Computed values

| Crystal | Space group | Method | V_MLIP (MLIP-relaxed geometry, not DFT-relaxed) [Å^3/atom] | MLIP formation energy (MLIP-relaxed structure, no DFT relaxation) [eV/atom] | MLIP energy above competing phases (MLIP-relaxed structure, no DFT relaxation) [meV/atom] |
|---|---|---|---|---|---|
| FIZn | Pbcm, #57 | a learned potential, on a structure that the potential relaxed and DFT didn't | 25.99 | -1.544 | 157 |